DFT results

An O atom (bonded to 2 In and 1 Ga; 2.82 Å from the defect) at an O vacancy holding one H (charge +1; as H on metal; the missing O was bonded to 2 Ga and 1 Zn; nearest metals Ga at 1.8 Å, Zn at 1.8 Å, Ga at 2.9 Å, Zn at 3.8 Å and Ga at 3.9 Å) in amorphous InGaZnO4 was studied in HSE06 on r2SCAN geometries (remark: such values missed their lab check; a learned potential made the glass), where its oxygen-17 quadrupolar coupling C_Q equals 5.00 MHz.